MgGa2SnN4 (Pc) by DFT (r2SCAN) -> bulk modulus K 163 GPa
Fe4Mn2GeSi (R-3m, rhombohedral), (01-15)-oriented surface by DFT (r2SCAN) -> γ_surf 2.04 J/m²